compound & system & functional & remark & electron affinity χ [eV] \\
\hline
ordered GeTe$_{0.75}$S$_{0.25}$ & two-dimensional crystal, isotropic in-plane strain of +2.4% & PBE0@PBE & - & 2.99 \\
Al2TeSe & sheet & DFT-LDA & - & 3.84 \\
InSe & two-dimensional crystal, in-plane uniaxial ε = -1.6%, ⊥ shortest lattice translation & r2SCAN meta-GGA & - & 4.40 \\
ordered Sb$_{2}$Se$_{1.5}$Te$_{1.25}$S$_{0.25}$ & two-dimensional crystal, isotropic in-plane strain of +3% & DFT-LDA & doubtful & 4.44 \\
CrPS$_{4}$ & two-dimensional crystal, isotropic in-plane strain of -0.5% & DFT (PBEsol) & - & 5.01 \\
ScTeI & two-dimensional crystal & PW91 & doubtful & 4.51 \\
PtPI & two-dimensional crystal, isotropic in-plane strain of +4% & DFT (PBEsol) & doubtful & 3.89 \\
PtSnZr$_{2}$S$_{8}$ & two-dimensional crystal & DFT (PBE) & - & 5.64 \\
ScSbSeSTe & two-dimensional crystal & DFT (PBE) & doubtful & 4.68 \\
CuBrCl & two-dimensional crystal & r2SCAN meta-GGA & - & 6.13 \\
Sn3Se5S & sheet & r²SCAN+rVV10 & doubtful & 5.17 \\
ordered GeS$_{0.5}$Se$_{0.5}$ & two-dimensional crystal & r2SCAN meta-GGA & doubtful: it relaxed to a cell whose proportions differ from the given one's by over 8% & 3.35 \\